Calculations on Si-site C impurity at the 90-degree Shockley partial dislocation in silicon (Si) (Fd-3m) (Burgers vector 1/6⟨112⟩, line along ⟨110⟩, glide plane (111), core structure: glide set, with the double-period reconstruction, one defect per 15.4 Å of line) with HSE06 on r2SCAN geometries (remark: the same calculation in r2SCAN missed its lab check) yield an Eb to the dislocation (Eb > 0 attractive), EF − E_VBM = 0.09 eV of 0.93 eV and an Eb to the dislocation (Eb > 0 attractive), EF − E_VBM = 0.97 eV of 0.93 eV.

Calculations on C on Ga's site at the Ga core of the 30° Shockley partial in GaAs (F-43m) (Burgers vector 1/6⟨112⟩, line along ⟨110⟩, glide plane (111), core structure: glide set, with its core atoms paired along the line, one defect per 16.0 Å of line) with DFT-r2SCAN (remark: this method missed its lab check in Si; includes the potential of a charged line, which depends on the cell) yield an Eb to the dislocation (Eb > 0 attractive), EF − E_VBM = 0.18 eV of 1.33 eV and an Eb to the dislocation (Eb > 0 attractive), EF − E_VBM = 0.88 eV of 1.45 eV.

Calculations on Ag solute substituting for Al at the 60° dislocation with Burgers vector 1/2⟨110⟩ in aluminum (Al) (Fm-3m) (dislocation with b = 1/2⟨110⟩ lying along ⟨110⟩ in the (111) slip plane, defect–image distance 8.5 Å along the line) with RPBE on PBEsol geometries (remark: the same calculation in r2SCAN missed its lab check) yield a defect–dislocation binding energy, positive for attraction of 0.08 eV.

Calculations on interstitial nitrogen at the prism-plane ⟨a⟩-type edge dislocation in ruthenium (Ru) (P6_3/mmc) (slip vector 1/3⟨11-20⟩, slip plane (1-100), dislocation line parallel to [0001], linear defect density 1 per 8.5 Å) with DFT-PBEsol (remark: the same calculation in r2SCAN missed its lab check in other metals) yield a defect–dislocation binding energy, positive for attraction of 2.04 eV.

With dielectric-dependent r2SCAN hybrid on r2SCAN geometries, we obtain for N substituting for C at the 90° C-core basal Shockley partial in silicon carbide (SiC) (P6_3mc) (4H polytype, Burgers vector 1/3⟨1-100⟩, line along ⟨11-20⟩, glide plane (0001), core structure: glide set, with the double-period reconstruction, one defect per 12.3 Å of line) (remark: the same calculation in r2SCAN missed its lab check in Si) a dislocation binding energy of the defect with charge +1, positive if attractive of 0.54 eV.

Calculations on sulfur interstitial at an edge dislocation with Burgers vector b = 1/2⟨110⟩ in iridium (Ir) (Fm-3m) (dislocation with b = 1/2⟨110⟩ lying along ⟨112⟩ in the (111) slip plane, defect–image distance 9.4 Å along the line) with DFT-PBEsol (remark: the same calculation in r2SCAN missed its lab check in other metals) yield a defect–dislocation binding energy, positive for attraction of 4.93 eV.

With HSE06 on r2SCAN geometries, we obtain for tin on the gallium sublattice at a threading edge dislocation with b = 1/3⟨11-20⟩ in gallium nitride (GaN) (P6_3mc) (Burgers vector 1/3⟨11-20⟩, line along [0001], glide plane (1-100), core structure: 5/7 ring, one defect per 10.4 Å of line) (remark: the same calculation in r2SCAN missed its lab check in Si) a dislocation binding energy of the defect with charge +1, positive if attractive of 0.56 eV.

Calculations on substitutional Ge on the Co site at a prismatic ⟨a⟩ edge dislocation in cobalt (Co) (P6_3/mmc) (slip vector 1/3⟨11-20⟩, slip plane (1-100), dislocation line parallel to [0001], linear defect density 1 per 8.2 Å) with r2SCAN on RPBE geometries (remark: this method missed its lab check in other metals; this method wrongly puts fcc cobalt below hcp) yield a defect–dislocation binding energy, positive for attraction of 0.33 eV.

Calculations on substitutional Cr (Mo site) at the 1/2⟨111⟩ dislocation of edge character in molybdenum (Mo) (Im-3m) (dislocation with b = 1/2⟨111⟩ lying along ⟨112⟩ in the (110) slip plane, defect–image distance 7.7 Å along the line) with RPBE on PBEsol geometries (remark: the same calculation in r2SCAN missed its lab check in other metals) yield a defect–dislocation binding energy, positive for attraction of 0.65 eV.

Calculations on Zr on Cu's site at the 1/2⟨110⟩ 60° dislocation in Cu (Fm-3m) (Burgers vector 1/2⟨110⟩, line along ⟨110⟩, glide plane (111), one defect per 7.6 Å of line) with r2SCAN on PBEsol geometries (remark: this method missed its lab check) yield a defect–dislocation binding energy, positive for attraction of 0.56 eV.

Calculations on a vacancy on the N site at an a+c threading mixed dislocation (TMD) in aluminum nitride (AlN) (P6_3mc) (b = (1/3)⟨11-23⟩, u = [0001], gliding on (1-100), lowest-energy core of those found, linear defect density 1/(10.0 Å)) with DFT-r2SCAN (remark: this method missed its lab check in Si; may not be converged with the cell's size) yield a dislocation binding energy of the defect with charge +1, positive if attractive of 2.70 eV, a dislocation binding energy of the defect with charge +3, positive if attractive of 5.01 eV, a dislocation binding energy of the defect with charge +2, positive if attractive of 3.82 eV, a dislocation binding energy of the defect with charge 0, positive if attractive of 3.13 eV, a dislocation binding energy of the defect with charge -1, positive if attractive of 4.62 eV and a dislocation binding energy of the defect with charge -2, positive if attractive of 5.93 eV.

Calculations on Ge-site Co impurity at the 30-degree Shockley partial dislocation in germanium (Ge) (Fd-3m) (Burgers vector 1/6⟨112⟩, line along ⟨110⟩, glide plane (111), core structure: glide set, with its core atoms paired along the line, one defect per 16.1 Å of line) with DFT-r2SCAN (remark: this method missed its lab check in Si) yield an Eb to the dislocation (Eb > 0 attractive), EF − E_VBM = 0.09 eV of 0.57 eV and an Eb to the dislocation (Eb > 0 attractive), EF − E_VBM = 0.23 eV of 0.60 eV.

With DFT-PBEsol, we obtain for interstitial H at the 1/2⟨110⟩ 60° dislocation in Rh (Fm-3m) (Burgers vector 1/2⟨110⟩, line along ⟨110⟩, glide plane (111), one defect per 8.0 Å of line) (remark: the same calculation in r2SCAN missed its lab check in other metals) a defect–dislocation binding energy, positive for attraction of 0.24 eV.

With RPBE on PBEsol geometries, we obtain for H interstitial at the 1/2⟨111⟩ screw dislocation in niobium (Nb) (Im-3m) (slip vector 1/2⟨111⟩, line sense along ⟨111⟩, one defect per 8.5 Å of dislocation length) (remark: the same calculation in r2SCAN missed its lab check in other metals) a defect–dislocation binding energy, positive for attraction of 0.02 eV.